We ran PBEsol on BaSr₂Au₃Zn₆Ga₃ (Fmm2) and found that its DOS within ~0.4 eV of E_F is 0.476 states/eV per atom and its BaAuZn₂Ga–SrAuZn₂Ga mixing energy (I4mm endmembers as reference) is 1.437 meV/atom.
When the vanadium molybdenum oxide VMo₂O₈ (P3̄m1) is calculated with PBEsol+SOC, the DOS within ~0.4 eV of E_F is 0.280 states/eV per atom, the maximum site-projected spin moment is 0.807 μ_B and the maximum absolute local orbital moment is 0.034 μ_B.
When the point defect Pd_Ta (q = 0) in tantalum palladium carbide Ta₂PdC (R3̄m) (28 atoms per supercell) is calculated with r2SCAN, the avg. 1NN radial relaxation around the defect (+ outward, − inward) is 0.063 angstrom and the maximum host-atom displacement is 0.218 angstrom.
When the (001) surface of CaCrO3 (Pnma) (5.2 Å film) is calculated with r2SCAN (remark: not the ground state), the valence band maximum below the vacuum level is 5.07 eV.
We ran r2SCAN on the zirconium rhodium arsenide ZrRhAs (Pnma) (remark: doubtful: the average over energy may be far from the value at the Fermi level itself, and can even change the other way) and found that its DOS within ~0.4 eV of E_F is 0.261 states/eV per atom.
When the point defect Si_B (site 3 of 5) in AlB₅N₆ (P3m1) (5% Si-doped) is calculated with LC-ωPBE, the computed E_LUMO − E_HOMO is 6.328 eV, the net spin magnetization integrated over the cell is 1 μ_B and the maximum site-projected spin moment is 0.101 μ_B.
We ran r2SCAN on the point defect Zn_Al (next to 6 Al, 2 Nb, 2 Ti and 2 W) in intermetallic TiNbWAl₅ (P4/mmm) (site fraction 1/20) and found that its energy of substitution is 0.21 eV.
When Nb substituting for Sc (12-fold site) in Sc3Zn9Al2 (C2/m) (1 in 6) is calculated with PBEsol, the DOS within ~0.4 eV of E_F is 0.466 states/eV per atom.
We ran r2SCAN on Zr₃GeO₈ (P4̄3m) (remark: doubtful) and found that its directional harmonic mean hole mass ⟨1/m_h*⟩⁻¹ is 2.914 mₑ.
When K substituting for Rb in RbCdZrF7 (Cmcm) (1 in 4) is calculated with HISS, the computed largest energy gap near the Fermi level is 8.641 eV and the computed E_LUMO − E_HOMO is 8.641 eV.
When the (0 1 0) surface of rubidium potassium carbide RbKC₂ (Pnma) (8.6-Å-thick slab) is calculated with SCAN+rVV10, the CBM depth below vacuum is 0.57 eV.
We ran PET-OMat-S (machine-learned potential) on the point defect In_W in a sheet of WMoSSe₃ (site fraction 1/6) and found that its energy of substitution is 3.35 eV.
When NbW6Mo5 (Immm) is calculated with HISS, the DOS within ~0.4 eV of E_F is 0.321 states/eV per atom.
We ran SG4 on Y3Pd12In (P4/mmm) and found that its DOS within ~0.4 eV of E_F is 0.672 states/eV per atom.
We ran PBEsol on the point defect Sc_Ru (q = 0) (site 2 of 3) in scandium ruthenium germanide Sc₆Ru₅Ge (Immm) (24-atom supercell, elemental reference states) and found that its formation enthalpy is 1.44 eV.
We ran r²SCAN+D3(BJ)-ATM on ScAsS4 (I-4) and found that its m_e* is 1.17 mₑ.